Calculated properties

According to ωB97M-V//ωB97X-D3(BJ), Br⁻ formation from gaseous SiFBr3 by electron-induced ion-pair dissociation, leaving SiFBr2⁺ (remark: not checked against measurements) has a thermodynamic energy threshold E_thr at 0 K of 8.52 eV. According to r²SCAN, the (Si(Zr)–C(O)) defect complex in monoclinic ZrO2 in P21/c (-2 charge state, on the oxygen site with 4 zirconium neighbors between 2.15 and 2.27 Å) has a Bader atomic charge at a single O site (distance to defect centre: 2.0 Å) of -1.47 e, a Bader atomic charge at a single O site (distance to defect centre: 2.2 Å) of -1.49 e, a Bader atomic charge at a single Zr site (distance to defect centre: 2.5 Å) of 2.51 e, a Bader atomic charge at a single O site (distance to defect centre: 2.5 Å) of -1.48 e, a Bader atomic charge at a single O site (distance to defect centre: 2.7 Å) of -1.29 e and a Bader atomic charge at a single Zr site (distance to defect centre: 2.7 Å) of 2.54 e. According to RPBE//rev-vdW-DF2, SiI3CH2CHCH2 adsorbed on the NiSi (010) facet terminated by nickel and silicon (b axis shortest, c axis longest) (remark: the same calculation in rev-vdW-DF2 missed its lab check) has an adsorption energy E_ads (negative = bound) of -0.54 eV and an E_f (vs. CH4(g), SiH4(g), HI(g), H2(g)) of 0.95 eV. According to transition-state theory on rev-vdW-DF2//r²SCAN+rVV10, MoO2Cl2 adsorbed on a full inhibitor layer of CF3COOH (bound by CF3COOH + OH* → C2O2F3* + H2O; 3.4 per nm²) on amorphous SiO2 with 4.1 OH per 100 Å² of surface (10 Pa gas pressure, 1.45 nm² cell) (remark: not checked against measurements; one patch of a glass that a learned potential made; the slab has a lower form; with estimated vibrations) has a common logarithm of the fraction of sites occupied by the intact molecule at equilibrium at 400 °C, disregarding reactions of -10.8. According to r²SCAN-D4//ωB97X-D3(BJ), the gas-phase dissociative electron attachment e⁻ + Ga(iPr)2 → Ga(iPr) + iPr⁻ (remark: not checked against measurements) has a thermodynamic energy threshold E_thr at 0 K of 1.50 eV. According to RPBE//rev-vdW-DF2, HCl adsorbed on Rh(111) precovered with 6.0 I per nm² (1.01 nm² cell) (remark: the same calculation in rev-vdW-DF2 missed its lab check on clean surfaces) has an adsorption energy E_ads (negative = bound) of 0.11 eV. According to transition-state theory on HSE06-D3(BJ)//r²SCAN+rVV10, the reaction Al(CH3)3(g) + NH2* → NH(Al(CH3)2)* + CH4(g) (exchange with a surface group; the two bonds swap partners) at a surface Ga atom on otherwise unpassivated GaN(10-10) surface (next to an H-covered N atom, in-plane cell area 1.32 nm²) (remark: not checked against measurements) has a lg(r/s⁻¹) per free surface site, gas → TS, 1 Torr, 700 °C of 2.8, a lg(r/s⁻¹) per free surface site, gas → TS, 1 Torr, 900 °C of 2.3, a lg(r/s⁻¹) per free surface site, gas → TS, 1 Torr, 1100 °C of 2.0, a log10[k(700 °C)/s⁻¹], starting from the adsorbed state of 5.3, a log10[k(900 °C)/s⁻¹], starting from the adsorbed state of 6.8 and a log10[k(1100 °C)/s⁻¹], starting from the adsorbed state of 7.9. At the scalar-relativistic LDA level, a neutral Fe atom interacting with a neutral Sr atom in vacuum (lowest-energy electronic solution found, head-on encounter, energy as E_CM) (remark: not checked against measurements) shows a turning-point distance for a collision energy of 1000 eV of 0.581 Å and a turning-point distance for a collision energy of 3000 eV of 0.4028 Å. At the PBE0-D3(BJ) level, the gas-phase reaction MnCp(CO)2(SMe2) → MnCp(CO)(SMe2) + CO (remark: this method missed its lab check) shows a bond dissociation enthalpy at 298 K of 168.8 kJ/mol and a ΔS of reaction at T = 298 K and p = 1 bar of 186 J/(mol K). According to PBE0-D3(BJ)/SMD//B3LYP-D4, the aqueous oxidation of the Si-H bond of Si-H at a corner of a ten-atom cage cut from silicon and capped with H, as on a (111) face (a cluster model of silicon) by H2O2 (reactants plus 3 explicit H2O, etchant conc. 1 M, multistep oxidative route) (remark: this method missed its lab check) has a Gibbs free energy barrier at 25 °C (largest rise from the reactants or any preceding minimum) of 132.9 kJ/mol and a log10 of the pseudo-first-order Eyring rate constant per bond in s⁻¹ at 25 °C and 1 mol/L etchant of -10.5. According to ωB97M-V/SMD//B3LYP-D4, the aqueous cleavage of the Ge-H bond of Ge(OH)3-H by OH⁻ (3 further explicit waters, etchant at 1 mol/L, associative path) (remark: this method missed its lab check) has a Gibbs free energy of the reactant complex relative to the separated reactants at 25 °C of 5.8 kJ/mol, a ΔG_TS1 referenced to the separate reactants (Ge–O bond making and H transfer, T = 25 °C) of 30.5 kJ/mol, a G(first intermediate, adduct) − G(separated reactants) at 25 °C of 5.3 kJ/mol, a relative free energy of TS2 at 25 °C (Ge-H cleavage, separated reactants taken as zero) of 93.1 kJ/mol, a Gibbs energy of the 2nd intermediate with respect to the infinitely separated reactants at 25 °C (bond ruptured, new group attached to the centre) of 83.0 kJ/mol and a Gibbs free energy change at 25 °C from the isolated reactants to the third transition state (transfer of hydrogen) of 84.6 kJ/mol. At the r²SCAN+rVV10 level, the reaction PH3(g) → PH2* + H* (dissociative adsorption; PH2 goes to the Si atom and H to the C atom) at an atom of a step's edge and the lower terrace's nearest (bare Si and bare C) on otherwise H-covered 4H-SiC(000-1) with bilayer steps (2.62 nm² cell) shows a ZPE correction to the activation barrier, relative to the adsorbed state of -0.05 eV, a ΔZPE of the transition state relative to the separated reactants of 0.08 eV, a ZPE shift of the initial-state adsorption energy (before reaction) of 0.13 eV and a zero-point vibrational contribution to the energy of reaction, with the separated reactants as the zero of energy and the product as the final state of 0.17 eV. At the HSE06 on r²SCAN+rVV10 geometries level, a (001) superlattice of rock-salt MgO and CaO (1 and 1 cation planes in turn, stress-free) (remark: not checked against measurements) shows an energy relative to 0.5 rock-salt MgO + 0.5 rock-salt CaO of 346.4 meV per formula unit. At the r²SCAN+rVV10 level, AlCl3 adsorbed on Si(111)-(1×1)-H with monolayer H termination of the top Si atoms (associative (non-dissociative) adsorption at 0.87 nm⁻²) (remark: not checked against measurements; counts from the monomer, though the vapour can be largely dimers) shows an adsorption energy (negative if bound) of -0.62 eV. According to LAK ΔSCF on r²SCAN geometries, an O atom (neighbours Zn at 1.98 Å (which has 3 O), Zn at 2.09 Å (5 O), In at 2.20 Å (6 O), In at 2.23 Å (5 O); 2.45 Å from the defect) at an O vacancy (charge 0; the missing O was bonded to 3 In and 1 Zn; nearest metals In at 1.7 Å, Zn at 1.8 Å, In at 2.2 Å, In at 3.0 Å and In at 3.3 Å) in amorphous In-Zn oxide (In:Zn = 2:1) (remark: not checked against measurements; a learned potential made the glass; it may ionize in a larger cell) has an O 1s core-level binding energy shift relative to the O average in the defect-free film of -0.20 eV. According to ωB97M-V/SMD//B3LYP-D4, the aqueous cleavage of the Si-N bond of Si(NH2)3-NH2 (a cluster model of silicon nitride) by HO2⁻ (keeping its O-O bond) (with 3 extra explicit water molecules and 1 M etchant, via an associative route) (remark: this method missed its lab check; ωB97M-V's Si-N barriers are far below those from measured etch rates) has a gas-phase electronic term ΔE‡_gas of the Gibbs energy of activation at 25 °C of -29.5 kJ/mol, a solvation part of ΔG_act (continuum model, T = 25 °C) of 15.9 kJ/mol, a ZPE part of the Gibbs barrier (25 °C) of 11.3 kJ/mol, a thermal enthalpy contribution to ΔG‡ at 25 °C of -2.1 kJ/mol and a ΔG‡ − ΔH‡ at 25 °C (entropic term, −TΔS‡) of 54.0 kJ/mol. According to DD-r²SCAN, Si(i) in β-Si3N4 in P63/m (energetically preferred configuration in each charge state) (remark: not checked against measurements) has a relaxation volume (charge state +2, electron reservoir at the VBM) of 4.4 Å^3, a defect relaxation volume in charge state +2 at E_F = E_CBM of 8.9 Å^3, a change in formation energy per unit tensile biaxial strain in the (001) plane for charge state +2 with the Fermi level at the valence band maximum of -225 meV/%, a strain sensitivity of the defect formation energy under [100] uniaxial tensile stress, signed minimum over orientations (q = +2, Fermi level at VBM) of -76 meV/% and a formation energy change per unit tensile strain under [100] uniaxial stress, highest value over orientations, q = +2, E_F at the valence band maximum of -50 meV/%. According to HSE06 on r²SCAN geometries, an O atom (bonded to 1 Ga and 3 Zn; 3.37 Å from the defect) at interstitial H (charge +1; as a hydroxyl; nearest metals Ga at 2.3 Å, In at 2.4 Å, Ga at 2.5 Å, Ga at 2.8 Å and In at 3.0 Å) in amorphous In-Ga-Zn oxide (In:Ga:Zn = 2:1:1) (remark: such values missed their lab check; a learned potential made the glass) has a nuclear quadrupole coupling constant C_Q of ¹⁷O of -2.87 MHz. According to ωB97M-V/SMD//B3LYP-D4, the aqueous cleavage of the B-O bond of [B(OH)F2-OSiH3]⁻ (a cluster model of borosilicate glass) by water (3 further explicit waters, in pure water, dissociative path) (remark: this method missed its lab check) has a Gibbs free energy of the reactant complex relative to the separated reactants at 25 °C of 14.7 kJ/mol, a ΔG of INT relative to isolated reactants at 25 °C (bond broken, vacated site empty) of 90.1 kJ/mol and a relative free energy of the product complex (PC) at 25 °C, with the sum of the isolated reactants set to zero of 25.4 kJ/mol. According to ωB97X-D3(BJ), gaseous Au(CNMe)⁻ (singlet, in loosely held pieces, anion of: (methyl isocyanide)gold) has a Hirshfeld charge on Au of -0.84 e. At the ωB97M-V//ωB97X-D3(BJ) level, the electron-induced dipolar dissociation of gaseous Si(OH)4 into Si(OH)3⁺ and OH⁻ (remark: not checked against measurements) shows a thermodynamic energy threshold E_thr at 0 K of 10.80 eV. According to r²SCAN+rVV10, a surface Ru atom (bonded to 9 Ru, and to C of the adsorbate; level with the adsorbate-free surface's top heavy atom; one of 4 alike) beside intact adsorbed PhSH on pristine Ru(0001) (adsorbed at a surface density of 0.99 × 10¹⁴ per cm²) (remark: at best metastable, as a reacted form is lower) has a minimum bond distance r_min(Ru–Ru) of 2.60 Å, a maximum bond distance r_max(Ru–Ru) of 2.76 Å and a Ru–C bond length to the adsorbate of 2.17 Å. At the ωB97M-V//ωB97X-D3(BJ) level, H⁻ formation from gaseous GaH2(OH) by electron-induced ion-pair dissociation, leaving GaH(OH)⁺ (remark: not checked against measurements) shows a thermodynamic energy threshold E_thr at 0 K of 9.81 eV. At the rev-vdW-DF2 level, a 5-atom Ni cluster on monolayer WS2 (lowest form found, unreacted with the surface) (remark: the same calculation in r2SCAN+rVV10 missed its lab check) shows an average adatom–adatom binding energy per atom of the cluster, isolated-adatom reference (positive = attractive) of 0.14 eV, a reaction energy for cluster(N) → cluster(N−1) + isolated adatom, all adsorbed of 0.24 eV, a ΔE per atom relative to bulk metal of 1.56 eV and a splitting energy into 3-atom + 2-atom adsorbed clusters of 0.32 eV. At the r²SCAN level, the fcc Cu Σ9 (221)[1-10] symmetrical tilt grain boundary containing Cl (on Cu sites, solute coverage 1.3 atoms/nm²) shows a shortest chlorine-copper distance of 2.43 Å, a net atomic charge of the Cl solute from Bader analysis of -0.63 e and a dilation normal to the GB plane relative to the clean GB of 0.11 Å. At the optB88-vdW//rev-vdW-DF2 level, the reaction H2* + O* → OH* + H* on Mo(110) (remark: not checked against measurements) shows a reaction energy at infinite separation of the adsorbed species of 0.12 eV. According to RPBE//rev-vdW-DF2, HCHO adsorbed on Al-terminated θ-CuAl2(001) (remark: the same calculation in rev-vdW-DF2 missed its lab check on binding energies) has a harmonic free energy of adsorption at 10 Pa and 200 °C of -0.55 eV, a harmonic free energy of adsorption at 10 Pa and 300 °C of -0.29 eV and a harmonic free energy of adsorption at 10 Pa and 400 °C of -0.02 eV. According to r²SCAN, BaMgGe (barium magnesium germanide) in P4/nmm (r2SCAN lattice parameters and atomic positions) (remark: its Fermi surface is small, so slight doping could change this greatly) has an areal ballistic conductance for transport normal to the (001) plane of 0.0312 ×10¹⁵ S/m², an areal ballistic conductance for transport normal to the (100) plane of 0.0524 ×10¹⁵ S/m², an areal ballistic conductance for transport normal to the (110) plane of 0.0501 ×10¹⁵ S/m², an areal ballistic conductance for transport normal to the (101) plane of 0.0473 ×10¹⁵ S/m² and an areal ballistic conductance for transport normal to the (111) plane of 0.0484 ×10¹⁵ S/m². According to HSE06 on r²SCAN geometries, an O atom (bonded to 2 In and 1 Ga; 1.55 Å from the defect) at interstitial H (charge +1; as a hydroxyl; nearest metals In at 2.5 Å, Ga at 2.5 Å, Zn at 2.5 Å, In at 2.5 Å and In at 3.0 Å) in non-crystalline InGaZnO4 (remark: such values missed their lab check; a learned potential made the glass) has a nuclear quadrupole coupling constant C_Q of ¹⁷O of -2.63 MHz. According to PBEsol, ScAlGe (scandium aluminum germanide) in Cmcm (r2SCAN-relaxed structure, a < c < b) has an areal ballistic conductance for transport normal to the (111) plane of 0.419 ×10¹⁵ S/m². At the transition-state theory with Eckart tunneling on ωB97M-V//ωB97X-D3(BJ) level, the gas-phase ligand exchange RhCl(CO)2 + AlH(CH3)2 → RhH(CO)2 + Al(CH3)2Cl (remark: not checked against measurements; in ωB97M-V at 300 °C it's limited by collisions, so only an upper bound; overstated, as the saddle lies below the reactants; the pair may be trapped as a complex) shows a log₁₀ of the rate coefficient in cm³ molecule⁻¹ s⁻¹ at 100 °C in the high-pressure limit of -9.5, a log₁₀ of the rate coefficient in cm³ molecule⁻¹ s⁻¹ at 200 °C in the high-pressure limit of -9.4, a log₁₀ of the rate coefficient in cm³ molecule⁻¹ s⁻¹ at 300 °C in the high-pressure limit of -9.4 and a log₁₀ of the rate coefficient in cm³ molecule⁻¹ s⁻¹ at 400 °C in the high-pressure limit of -9.4. At the ωB97M-V//ωB97X-D3(BJ) level, TaO(NH2)3⁺ → TaO(NH2)2⁺ + NH2 (gas phase) (remark: not checked against measurements) shows a ΔE_diss(0 K) of 2.57 eV.